Computed values

Formula; Symmetry; Method; Range-separation parameter μ [Å⁻¹]
Be1 C4 N4 Se4 Zn1; P-4; a fit to the RPA's screening (on r²SCAN's bands); 1.14
K3 S4 Sb1; I-43m; a fit to the RPA's screening (on r²SCAN's bands); 1.20